Calculated properties

ordered InP0.6As0.4 (Cm), substitutional Si impurity at the As site (Si_As) (site 1 of 2), 25% Si / GGA-PBE / theoretical gap between the highest occupied and lowest unoccupied levels 0.000 eV
NiPS3 (C2/m), neutral missing S atom (v_S) (site 1 of 2), 30-atom cell / rev-vdW-DF2 / theoretical gap between the highest occupied and lowest unoccupied levels 0.000 eV
Pb5Sn2S4Se3 (C2), neutral S vacancy (site 4 of 4), 28-atom cell / HSE03 (remark: doubtful: the step to a band edge, which was taken from another method's bands, may not hold here) / theoretical gap between the highest occupied and lowest unoccupied levels 0.043 eV
CuPt-ordered InGaAs2 (R3m), C substituting for As (next to 1 Ga and 3 In), 1 in 14 / GGA-PBEsol / theoretical gap between the highest occupied and lowest unoccupied levels 0.000 eV
Sn3SeTe2 (P-3m1), substitutional N impurity at the Se site (N_Se), 1 in 4 / rev-vdW-DF2 / theoretical gap between the highest occupied and lowest unoccupied levels 0.000 eV
Be3ZnTe4 (R3m), Ag substituting for Be (site 1 of 3), 1 in 12 / PBE0 / theoretical gap between the highest occupied and lowest unoccupied levels 0.000 eV
In2GaAs3 (P3m1), substitutional Ge impurity at the Ga site (Ge_Ga) (site 1 of 2), 1 in 6 / GGA-PBE / theoretical gap between the highest occupied and lowest unoccupied levels 0.000 eV
β-Ag2Te / vdW-DF2 (remark: doubtful: it relaxed to a cell whose proportions differ from the given one's by over 8%) / theoretical gap between the highest occupied and lowest unoccupied levels 0.000 eV
Zn2Cd2Se3Te (P3m1), Al substituting for Cd (next to 3 Se and 1 Te), 25% Al / GGA-PBE / theoretical gap between the highest occupied and lowest unoccupied levels 0.000 eV
ordered Sn0.4Ge0.6Se0.6Te0.4 (Cm) / GGA-PBEsol / theoretical gap between the highest occupied and lowest unoccupied levels 0.125 eV
ordered AlP0.25As0.75 (Pmm2), substitutional Pb impurity at the Al site (Pb_Al) (next to 4 As), 25% Pb / RPBE / theoretical gap between the highest occupied and lowest unoccupied levels 0.000 eV
ordered Cd0.5Zn0.5O (P3m1), neutral missing Zn atom (v_Zn) (site 3 of 3), 36-atom cell / GGA-PBEsol (remark: doubtful) / theoretical gap between the highest occupied and lowest unoccupied levels 0.000 eV